{"formula": "bare hexagonal La2O3(0001)", "case": "ordered monolayer of the thiol C18H38S (R-SH → RS* + H*, R = octadecyl, H* on a surface anion)", "xc": "rev-vdW-DF2", "remark": "this kind of calculation missed its lab check; at one density or more, includes a rearrangement of the surface", "energetically most favorable coverage on a per-molecule basis (out of 2.99, 3.74 and 4.99) [molecules/nm²]": 3.74}
{"formula": "bare Ti(0001)", "case": "ordered monolayer of the thiol C6H6S (R-SH → RS* + ½ H2, R = phenyl)", "xc": "BEEF-vdW on rev-vdW-DF2 geometries", "remark": "this kind of calculation missed its lab check; r2SCAN+rVV10's magnetism here may be an artefact; at one density or more, a ring has leant over, and binds through its carbons; at one density or more, without spin, though the layer may be magnetic; at one density or more, a packing with broken molecules is lower, so the layer may not last", "energetically most favorable coverage on a per-molecule basis (out of 3.37, 3.85 and 4.49) [molecules/nm²]": 3.85}
{"formula": "bare tetragonal SrTiO3(001), TiO2-ended", "case": "ordered monolayer of the carboxylic acid C7H6O2 (R-COOH → RCOO* + H*, R = phenyl, H* on a surface anion)", "xc": "BEEF-vdW on rev-vdW-DF2 geometries", "remark": "this kind of calculation missed its lab check", "energetically most favorable coverage on a per-molecule basis (out of 2.2, 3.3 and 4.95) [molecules/nm²]": 2.20}
{"formula": "clean AlN(10-10) surface", "case": "ordered monolayer of the thiol C12H23F3S (R-SH → RS* + H*, R = 12,12,12-trifluorododecyl, H* on a surface anion)", "xc": "rev-vdW-DF2", "remark": "this kind of calculation missed its lab check", "energetically most favorable coverage on a per-molecule basis (out of 2.59, 3.24 and 4.32) [molecules/nm²]": 3.24}
{"formula": "clean GaN(10-10) surface", "case": "ordered monolayer of the alcohol C8H18O (R-OH → RO* + H*, R = octyl, H* on a surface anion)", "xc": "BEEF-vdW on rev-vdW-DF2 geometries", "remark": "this kind of calculation missed its lab check", "energetically most favorable coverage on a per-molecule basis (out of 2.43, 3.04 and 4.06) [molecules/nm²]": 3.04}
{"formula": "uncovered (110) surface of SnO2 with the rutile structure", "case": "ordered monolayer of the phosphonic acid C6H6F9O3P (R-PO(OH)2 → RPO3H* + H*, R = 1H,1H,2H,2H-perfluorohexyl, H* on a surface anion)", "xc": "r2SCAN+rVV10 on rev-vdW-DF2 geometries", "remark": "this kind of calculation missed its lab check; sensitive to the slab's thickness; at one density or more, a proton has passed between the heads, so the equation gives their average form; at one density or more, protons moved, so the layer isn't quite the equation's product", "energetically most favorable coverage on a per-molecule basis (out of 1.86, 2.33 and 3.11) [molecules/nm²]": 1.86}
{"formula": "clean NiAl(110) surface", "case": "ordered monolayer of the alcohol C12H26O (R-OH → RO* + ½ H2, R = dodecyl)", "xc": "rev-vdW-DF2", "remark": "this kind of calculation missed its lab check", "preferred areal density based on per-molecule energy (3.46 versus 4.33) [molecules/nm²]": 4.33}
{"formula": "bare wurtzite ZnO(10-10)", "case": "ordered monolayer of the carboxylic acid C8H8O2 (R-COOH → RCOO* + H*, R = benzyl, H* on a surface anion)", "xc": "rev-vdW-DF2", "remark": "this kind of calculation missed its lab check", "energetically most favorable coverage on a per-molecule basis (out of 2.39, 2.98 and 3.98) [molecules/nm²]": 2.39}
{"formula": "4H-SiC(0001) surface with 1 ML OH (one per outermost Si atom)", "case": "ordered monolayer of the aminosilane C15H36N2Si (O-H* + R-SiMe2(NMe2) → O-SiMe2R* + HNMe2, R = 11-aminoundecyl)", "xc": "rev-vdW-DF2", "remark": "this kind of calculation missed its lab check; on the hexagonally stacked one of this polytype's two terraces", "energetically most favorable coverage on a per-molecule basis (out of 2.04, 2.44 and 3.05) [molecules/nm²]": 2.04}
{"formula": "unmodified niobium (110)", "case": "ordered monolayer of the carboxylic acid C5H10O2 (R-COOH → RCOO* + ½ H2, R = butyl)", "xc": "optB88-vdW on rev-vdW-DF2 geometries", "remark": "this kind of calculation missed its lab check; at one density or more, a carboxylate has bent over, and binds through its carbon too", "energetically most favorable coverage on a per-molecule basis (out of 3.72, 4.34 and 5.21) [molecules/nm²]": 3.72}
{"formula": "bare (001) surface of the monoclinic polymorph of ZrO2", "case": "ordered monolayer of the carboxylic acid C11H5F17O2 (R-COOH → RCOO* + H*, R = 1H,1H,2H,2H-perfluorodecyl, H* on a surface anion)", "xc": "BEEF-vdW on rev-vdW-DF2 geometries", "remark": "this kind of calculation missed its lab check; at one density or more, includes a rearrangement of the surface", "energetically most favorable coverage on a per-molecule basis (out of 1.86, 2.48 and 3.73) [molecules/nm²]": 1.86}
{"formula": "unmodified iridium (111)", "case": "ordered monolayer of the thiol C12H10S (R-SH → RS* + ½ H2, R = biphenyl-4-yl)", "xc": "optB88-vdW on rev-vdW-DF2 geometries", "remark": "this kind of calculation missed its lab check", "energetically most favorable coverage on a per-molecule basis (out of 3.93, 4.49 and 5.24) [molecules/nm²]": 3.93}
{"formula": "clean MgO(100) surface", "case": "ordered monolayer of the thiol C12H26S (R-SH → RS* + H*, R = dodecyl, H* on a surface anion)", "xc": "r2SCAN+rVV10 on rev-vdW-DF2 geometries", "remark": "this kind of calculation missed its lab check; at one density or more, protons moved, so the layer isn't quite the equation's product", "energetically most favorable coverage on a per-molecule basis (out of 3.25, 3.79 and 4.55) [molecules/nm²]": 4.55}
{"formula": "hydroxylated α-Al2O3(1-102) with 4.1 terminal and 4.1 bridging OH per nm²", "case": "ordered monolayer of the aminosilane C14H16F17NSi (O-H* + R-SiMe2(NMe2) → O-SiMe2R* + HNMe2, R = 1H,1H,2H,2H-perfluorodecyl)", "xc": "optB88-vdW on rev-vdW-DF2 geometries", "remark": "this kind of calculation missed its lab check", "preferred areal density based on per-molecule energy (2.05 versus 2.74) [molecules/nm²]": 2.05}
{"formula": "bare CoSi2(111), ending in a Si-Co-Si trilayer", "case": "ordered monolayer of the phosphonic acid C8H19O3P (R-PO(OH)2 → RPO3H* + ½ H2, R = octyl)", "xc": "r2SCAN+rVV10 on rev-vdW-DF2 geometries", "remark": "this kind of calculation missed its lab check; at one density or more, a packing that reacted further is lower, so the layer may not last; at one density or more, a proton has passed between the heads, so the equation gives their average form; at one density or more, includes a rearrangement of the surface", "preferred areal density based on per-molecule energy (3.28 versus 4.1) [molecules/nm²]": 4.10}
{"formula": "unmodified platinum (111)", "case": "ordered monolayer of the alkyne C6H10 (R-C≡CH → RCC* + ½ H2, R = butyl)", "xc": "rev-vdW-DF2", "remark": "this kind of calculation missed its lab check; at one density or more, includes a rearrangement of the surface", "energetically most favorable coverage on a per-molecule basis (out of 3.75, 4.28 and 5) [molecules/nm²]": 4.28}